formula  space group  system  theory  remark  result
Mn2FeZnN  P4/mmm  -  r²SCAN + spin-orbit coupling  -  orbital moments (spins along [0.22 0.22 1], Mn) 0.009 μB; orbital moments (spins along [0.22 0.22 1], Fe) 0.055 μB; orbital moments (spins along [0.22 0.22 1], N) -0.002 μB; orbital moments (spins along [1 −1 0], Mn) 0.010 μB; orbital moments (spins along [1 −1 0], Fe) 0.041 μB; orbital moments (spins along [1 −1 0], N) -0.002 μB
Sc6FeSb2  P-62m  -  r2SCAN  -  Curie temperature 177 K; mean field temperature 242 K; Curie Weiss temperature 242 K; magnon bandwidth 93 meV
melt-quenched amorphous Si0.4286N0.5714  -  Ni at the Si position, mean over sites  r2SCAN  the same calculation in HSE06 failed its lab check in oxides; a learned potential made the glass  transition level above valence band (0/-1) 0.30 eV; transition level above valence band (-1/-2) 1.39 eV; transition level above valence band (-2/-3) 2.95 eV
K3Fe(PO4)2  P-3m1  -  r²SCAN + spin-orbit coupling  -  magnetic anisotropy constant 0.023 MJ/m³; magnetic anisotropy energy 0.027 meV per magnetic atom
La2O5Si  C2/c  La_Si + Si_La antisite pair, charge: 0  r2SCAN  ends as another defect, in which an exchanged atom lies far from the site that it was given  energy to exchange two nearby atoms 4.39 eV
Ga4In12Ir2O15  Pnn2  iridium-193 Mössbauer spectra  r2SCAN  -  quadrupole splitting (Ir) -1.25 mm/s; field gradient Vzz (Ir) -7.09 ×10²¹ V/m²; field gradient's asymmetry (Ir) 0.97
In4Pd3Pt2  C2/m  -  r2SCAN  -  field gradient Vzz (Pt) 12.1 ×10²¹ V/m²; field gradient's asymmetry (Pt) 0.10
Cs3(B12H12)I  R-3m  at 300 K  r2SCAN  -  lattice thermal conductivity 0.36 W/(m K); isotopically pure lattice thermal conductivity 0.36 W/(m K); lattice thermal conductivity in 100 nm grains 0.35 W/(m K); lattice thermal diffusivity 0.29 mm²/s
IrRh3V4  Pmc21  iridium-193 Mössbauer spectra  r2SCAN  -  quadrupole splitting (Ir) -0.54 mm/s; field gradient Vzz (Ir) -3.21 ×10²¹ V/m²; field gradient's asymmetry (Ir) 0.72
K2Er2NpSe6  C2/m  -  HSE06  4f levels left out  calculated band gap 2.42 eV
cubic GaSb(100)/tetragonal InGaSb2(001) [zincblende (100)] interface, lattice match 4  -  -  HSE06  not checked against measurements  valence offset (film less substrate) -0.09 eV
tetragonal scheelite BiVO4  I41/a  Cr on V's site, in the growth that favours it most  r²SCAN with HSE06 band edges  further charges may be stable  formation energy with Fermi level in mid gap 0.14 eV